When wurtzite AlN with Ga on 4.17% of the cation sites and Gd on 4.17% of the cation sites (stress-free, one quasi-random Al44Ga2Gd2N48 cell) is calculated with r2SCAN+rVV10, the average Z*_Born(Al) for directions perpendicular to c is 2.55 e, the average Born effective charge of Al, ∥ c is 2.70 e, the average Z*_Born(Ga) for directions perpendicular to c is 2.57 e, the average Born effective charge of Ga, ∥ c is 2.61 e, the average Z*_Born(Gd) for directions perpendicular to c is 3.12 e and the average Born effective charge of Gd, ∥ c is 3.29 e.
When monoclinic (P21/c) ZrO2 with Al on 6.25% of the cation sites and H on 3.12% of the anion sites (stress-free, one quasi-random Zr30Al2O62H2 cell) is calculated with r2SCAN+rVV10, the Z*(Al), mean is 3.40 e, the Z*(Zr), mean is 5.24 e, the Z*(O), mean is -2.62 e and the Z*(H), mean is -0.88 e.